Calculated properties

reaction Pt(CH3)3Cp(g) + 73/8 O2(g) → Pt(s) + 8 CO2(g) + 19/4 H2(g) + 9/4 H2O(g) | ωB97M-V with measured sublimation enthalpies (remark: this method missed its lab check) | reaction enthalpy at 298 K: -39.97 eV
m-hafnium oxide, pair made of a C substitutional on O and a W substitutional on Hf, charge 0, on the O site with 3 Hf at 2.04 to 2.14 Å | r2SCAN meta-GGA (remark: such values missed their lab check) | initial-state O 1s binding-energy shift from the perfect crystal (one atom 3.4 Å from the defect's centre): 0.02 eV | initial-state O 1s binding-energy shift from the perfect crystal (mean over 3 atoms 3.6 Å from the defect's centre): 0.03 eV
atomic boron incorporated interstitially just below the (110)-oriented Cu surface, 1.8 B atoms/nm², most stable site 2.15 to 4.3 Å deep | rev-vdW-DF2 | vibrational frequency of B in the fixed host (lowest of three modes): 575 cm⁻¹ | vibrational frequency of B in the fixed host (middle of three modes): 605 cm⁻¹ | vibrational frequency of B in the fixed host (highest of three modes): 619 cm⁻¹
clean InP(110), reaction H2S → SH* + H* (dissociative adsorption), 1.47 nm² cell | r2SCAN+rVV10 | Bader charge of the reacting In atom at the transition state: 1.00 e | Bader charge of the reacting P atom at the transition state: -0.80 e | Bader charge of the reacting S atom at the transition state: -0.33 e | Bader charge of the reacting H atom at the transition state: 0.10 e
a single Sn adatom on Rh(111) | RPBE (remark: the same calculation in r2SCAN+rVV10 missed its lab check on barriers) | hopping diffusion barrier in the easiest direction: 0.110 eV
amorphous phase of In-Ga-Zn-O with 1:1:4 cation stoichiometry, O atom (bonded to 1 In, 1 Ga and 2 Zn; to 1 In, 1 Ga and 1 Zn without the defect; 3.20 Å from the defect) at an O vacancy holding one H (charge -1; as H on metal; the missing O was bonded to 1 In, 1 Ga and 2 Zn; nearest metals Ga at 1.9 Å, Zn at 2.1 Å, In at 2.4 Å, Zn at 2.6 Å and In at 3.3 Å) | LAK on r2SCAN geometries (remark: such values missed their lab check; a learned potential made the glass; it may ionize in a larger cell; metals trap two of the electrons, and in HSE06 such forms are almost never as stable as charge +1; the sign means little, as η is near 1) | quadrupole coupling C_Q of ¹⁷O: -3.07 MHz
(0001)-oriented beta-Si3N4 with surface concentrations of 6.0 NH2/nm2 and 6.0 NH/nm2, reaction Al-N-H* + AlMe3 → Al-N-AlMe2* + CH4 (next cycle's ligand exchange; following N-H* + AlMe3 → N-AlMe2* + CH4 and then N-AlMe2* + NH3 → N-AlMe(NH2)* + CH4 and then N-AlMe(NH2)* + NH3 → N-Al(NH2)2* + CH4; the grafted Al is bonded to one N and two NH2 of the surface), 1.50 nm² cell | r2SCAN+rVV10 | zero-point correction to the adsorption energy before reaction: 0.06 eV
CH2(ads) → CH(ads) + H(ads) on Ti5Si3(0001) with mixed Si/Ti termination | optB88-vdW//rev-vdW-DF2 (remark: the same calculation in rev-vdW-DF2 missed its lab check; the program warned about an electronic state) | activation barrier from the adsorbed reactant: 0.53 eV
SiH3SiH2 on Si-terminated CoSi2(111) with 5.4 Co atoms per nm² preadsorbed, 1.12 nm² cell | optB88-vdW//rev-vdW-DF2 (remark: the same calculation in rev-vdW-DF2 missed its lab check on clean surfaces; a bond is so stretched that an adsorbate may be little more than its pieces) | change in adsorption energy from the clean surface (positive if weaker): -1.60 eV
reaction SiH3CH3* → CH3* + SiH3* on Ru/Si-terminated CsCl-type RuSi(110) precovered with 3.1 PF3 per nm², 0.97 nm² cell | harmonic transition-state theory on rev-vdW-DF2 (remark: this method missed its lab check on clean surfaces' barriers; it may split as it lands; the surface itself rearranges) | log10 of the forward rate constant in s⁻¹ (200 °C): -0.1 | log10 of the forward rate constant in s⁻¹ (300 °C): 2.1 | log10 of the forward rate constant in s⁻¹ (400 °C): 3.7
clean tungsten (110) surface, ordered monolayer of the carboxylic acid C12H25NO2 (R-COOH → RCOO* + ½ H2, R = 11-aminoundecyl), 3.54 molecules per nm², 1 per cell | rev-vdW-DF2 (remark: this kind of calculation missed its lab check; a carboxylate has bent over, and binds through its carbon too) | monolayer thickness (from the uncoated surface's top atom to the molecules', not counting H): 11.4 Å
one oxygen atom introduced into the amorphous Ti38B25N37 structure, in one cell, at the highest saddle of the easiest endless path, with nearby atoms Ti 1.82, Ti 1.85, Ti 1.91 Å away, without zero-point energy | RPBE on rescaled r2SCAN geometries (remark: not checked against measurements; a most stable site has a host atom moved to another place, and a lower one may have been missed; for H in metallic glasses such barriers are mostly above the measured ones; a learned potential made the glass) | activation energy of diffusion: 3.59 eV
Ta in Im-3m, V on Ta's site at the 1/2⟨111⟩ edge dislocation, Burgers vector 1/2⟨111⟩, line along ⟨112⟩, glide plane (110), one defect per 8.0 Å of line | DFT (PBEsol) (remark: the same calculation in r2SCAN missed its lab check) | binding energy to the dislocation (positive if they attract): 0.53 eV
reaction Ru(dmbd)(CO)3* → Ru(CO)3* + dmbd* on Al-terminated RuAl(100) precovered with 14.9 Al per nm², 1.61 nm² cell, dmbd: 2,3-dimethylbutadiene | harmonic transition-state theory on rev-vdW-DF2 (remark: this method missed its lab check on clean surfaces' barriers; the surface itself rearranges; an adsorbed state may be short-lived; the barrier may be far too high, as the path may not begin at the reactant's lowest pose; the layer is metastable; only an estimate, as no saddle converged; may be too fast, as any rise to the separated fragments isn't counted; further bonds break past the saddle) | log10 of the forward rate constant in s⁻¹ (200 °C): -0.5 | log10 of the forward rate constant in s⁻¹ (300 °C): 2.1 | log10 of the forward rate constant in s⁻¹ (400 °C): 4.0
diamond-cubic Ge in Fd-3m, Li on Ge's site | HSE06 + a hydrogenic model with r2SCAN's band mass (remark: an unsure finite-size correction; spin-orbit coupling matters here, and is left out; may be too deep; this method missed its lab check) | transition level above valence band (0/-1): 0.01 eV | transition level below conduction band (0/-1): 0.75 eV
Mo(NH3)(PF3)4* → Mo(NH3)(PF3)3* + PF3* on the Mo/N-terminated β-Mo2N(001) surface | r2SCAN+rVV10//rev-vdW-DF2 (remark: the same calculation in rev-vdW-DF2 missed its lab check; only an estimate, as no saddle converged) | activation barrier from the adsorbed reactant: 0.27 eV
initially bare Ag(111), after adsorbing 3.5 O per nm², removal of one surface atom as AgO(g), 0.86 nm² cell | RPBE//r2SCAN+rVV10 (remark: not checked against measurements; an upper bound) | removal energy (at the easiest site found, with any ligands taken from the surface): 2.88 eV
amorphous In-Ga oxide (In:Ga = 1:5), O atom (neighbours Ga at 1.85 Å (which has 5 O), Ga at 1.87 Å (4 O), Ga at 1.98 Å (5 O)), defect-free, quenched sample 5, 1 eV broadening, energy scale calibrated to ZnO's measured peak | r2SCAN with half a core hole (remark: not checked against measurements; a learned potential made the glass) | peak cross-section of the O K-edge absorption (1st of 2 peaks): 1.01 Mb | peak cross-section of the O K-edge absorption (2nd of 2 peaks): 0.87 Mb
amorphous Al2O3 between W(110) electrodes with 6.2 more O per nm², O atom (bonded to 1 Si at 1.66 Å and 3 Al at 1.96 to 2.05 Å; bonded to the added Si; 3.2 Å into the amorphous Al2O3 from the electrode's outer plane) at Si on Al's site (3.1 Å into the amorphous Al2O3 from the electrode's outer plane) in a stack | PBEsol ΔSCF on r2SCAN geometries (remark: atoms' shifts narrowly missed their lab check; one small model of the interface; the stack has a lower, rebuilt form; includes a wider rearrangement of the stack) | core-level O 1s binding-energy shift (relative to the same atom without the defect): 0.68 eV | initial-state part of the O 1s shift (relative to the same atom without the defect): 0.72 eV | final-state (screening) part of the O 1s shift (relative to the same atom without the defect): -0.04 eV
O vacancy with added NH near the GeO2/Ge(001) interface, 0.4 Å into the amorphous GeO2 from interface 1 | r2SCAN meta-GGA (remark: one site in one model; not checked against measurements) | passivation reaction energy (negative if exothermic) exchanging atoms with N2 molecules and H2 molecules (Fermi level at mid-gap of Ge): -1.32 eV | passivation reaction energy (negative if exothermic) from NH3, releasing H2 (Fermi level at mid-gap of Ge): -0.33 eV
4H-SiC in P63mc, interstitial Ti, 4H polytype, charge +2, 2 unpaired electrons | HSE06 (partly with r2SCAN force constants) + T-matrix (remark: not checked against measurements; the defect's scattering is probably a little low; a charged defect's resonance can depend on the cell's size; leaves out scattering by the defect's spin or reorientation; from a small supercell, whose images affect the defect strongly) | lowest resonant phonon-scattering frequency (sharp or broad, from the scattering phase shifts): 6.5 THz
α-quartz SiO2 in P3221, Hf on Si's site next to P on Si's site, charge 0, spin 1/2, about C1 symmetry, nucleus: O with 1 P at 1.60 Å and 1 Si at 1.64 Å, 1.6 Å from the atom with the most spin | r2SCAN on HSE06 geometries (remark: this charge is never the stable one; in a test radical the isotropic part was over 25% off the all-electron value) | isotropic ¹⁷O hyperfine coupling a: -46.7 MHz | axial ¹⁷O hyperfine coupling b (A∥ = a + 2b): -5.51 MHz
magnesium and zirconium co-doped GaN, hexagonal BN-like polymorph with planarity enforced, 16.7% and 16.7% of cation sites respectively, clamped to the wurtzite phase's (0001) plane at 0% biaxial strain, one quasi-random Ga32Mg8Zr8N48 cell | r2SCAN+rVV10 (remark: not checked against measurements) | lattice constant a: 3.287 Å | lattice constant c: 4.896 Å
In-Zn-O in the amorphous phase (In:Zn at. ratio 5:1), Zn atom (bonded to 4 O; 3.81 Å from the defect) at an O vacancy (charge +2; the missing O was bonded to 3 In; nearest metals In at 2.3 Å, In at 2.5 Å, In at 3.0 Å, In at 3.6 Å and In at 3.7 Å) | r2SCAN meta-GGA (remark: not checked against measurements; a learned potential made the glass; includes a lasting rearrangement of the glass; without the cell's charged background, about 0.2 eV higher per unit of positive charge; with the core hole its sign may differ) | initial-state Zn 1s binding-energy shift (relative to its element's mean in the defect-free film): -0.40 eV | initial-state Zn 1s binding-energy shift (relative to the same atom without the defect): -0.12 eV
Ti substituting for Al at the coincidence interface of RuAl(110) with Ti-terminated TiN(111), one solute atom per 1.64 nm², matched at 13:21 surface cells, rotated by 11.3°, TiN strained by 1.7% and -1.2% | r2SCAN meta-GGA (remark: not checked against measurements; an idealized interface, with no sites tried inside the TiN) | segregation energy from a substitutional site in bulk RuAl (negative if bound) (most stable site): 0.03 eV
binding of C6H6O3 to [Ge(OH)4] in water to give [Ge(C6H5O3)(OH)3(H2O)], ligand, in any protonation state: maltolate | PBE0-D3(BJ)/SMD//B3LYP-D4 with no outer waters (remark: not checked against measurements, and ωB97M-V/SMD's mean absolute error on binding constants is 9.3 log units) | log10 of the equilibrium constant at 25 °C: -2.4
clean GaAs(110), surface As atom (bonded to 3 Ga, and to Hf of the adsorbate; 0.1 Å below the adsorbate-free surface's top heavy atom) beside intact adsorbed Hf(NMe2)4, coverage 0.74 per nm² | PBEsol ΔSCF on r2SCAN+rVV10 geometries (remark: its lab check passed, but had no case like this; its calibration, in a metal, may not carry over) | core-level As 3d5/2 binding energy (from the vacuum level of the adsorbate-free surface, calibrated to one measured line): 45.43 eV
Ga_As near the interface of pseudomorphic In0.5Ga0.5As on InP(001), 1.0 Å into the In0.5Ga0.5As from interface 1, at a site bonded to 1 Ga + 3 In | HSE06 hybrid DFT (remark: one site in one model; one charge is only metastable; not converged with the cell's size; this method missed its lab check) | vertical level above valence band of In0.5Ga0.5As (charge +2 to +1): -0.15 eV | relaxation energy after the vertical transition (charge +2 to +1): 0.15 eV | mass-weighted displacement ΔQ between the charge states (+2/+1): 3.3 amu^½ Å
reaction [Sn(C3H2O4)(OH)2(H2O)2](aq) ⇌ [Sn(C3H2O4)(OH)3(H2O)]⁻(aq) + H⁺(aq), ligand, in any protonation state: malonate | PBE0-D3(BJ)/SMD//B3LYP-D4 with 12 explicit outer waters (remark: the same calculation in ωB97M-V/SMD missed its lab check; the method's mean absolute error on like measurements is 2.2 log units) | pKa at 25 °C: 3.8
amorphous In-Ga-Zn oxide (In:Ga:Zn = 3:2:1), In atom (with a share of the trapped electrons; neighbours O at 2.16, 2.19, 2.26 and 2.38 Å; nearest metal In at 3.12 Å; 3.23 Å from the defect) at interstitial H (charge -1; as a hydroxyl; nearest metals Ga at 2.5 Å, In at 2.6 Å, Zn at 2.6 Å, Zn at 3.0 Å and In at 3.1 Å) | HSE06 on r2SCAN geometries (remark: such values missed their lab check, which had only other elements; a learned potential made the glass; it may ionize in a larger cell; metals trap two of the electrons, and in HSE06 such forms are almost never as stable as charge +1; includes a lasting rearrangement of the glass) | quadrupole coupling C_Q of ¹¹⁵In: 234 MHz | field-gradient asymmetry η: 0.62
isolated slab with 6 metal-atom layers built from bulk ferroelectric Pca21 Hf0.5Zr0.5O2 in the (001) orientation, polar axis c, Hf and Zr in alternate planes, 1×2 cell, with 2 × (OH⁻ added on the positive face and H⁺ added on the negative face), doped with 1 Ca for Hf and 1 O vacancy per 53 Å² cell, dopants in the outermost cation layer at the polarization's positive face | r2SCAN+rVV10 (remark: not checked against measurements; includes a lasting rearrangement of the host; sensitive to the arrangement of H; the k-mesh can miss a band edge) | ionisation energy (polarization's positive face): 7.27 eV | ionisation energy (polarization's negative face): 5.47 eV | electron affinity (polarization's positive face): 3.48 eV | electron affinity (polarization's negative face): 1.68 eV | calculated band gap (counting any surface states): 3.79 eV
N on O's site near the interface of amorphous SiO2 on amorphous InGaZnO4, 3.0 Å into the amorphous InGaZnO4 from interface 1, at a site bonded to 1 Ga + 1 In + 2 Zn | HSE06 hybrid DFT (remark: one site in one model; includes a wider rearrangement of the stack; not converged with the cell's size; an unsure charge correction; its depth differs with its charge; this method missed its lab check) | effective correlation energy U (charge +4): -0.60 eV | effective correlation energy U (charge +3): -0.05 eV | effective correlation energy U (charge +2): -1.34 eV